First-principles data

[r²SCAN] BiSb3O4Br4, sheet (remark: doubtful: the cell and its end members may not have kept one structure): enthalpy of mixing from the two-dimensional end members BiOBr and SbOBr of the same structure type = -8.293 meV/atom
[PET-OMat-S (machine-learned potential)] Bi3SbO4Br4, two-dimensional crystal (remark: doubtful: the cell and its end members may not have kept one structure): enthalpy of mixing from the two-dimensional end members BiOBr and SbOBr of the same structure type = -6.085 meV/atom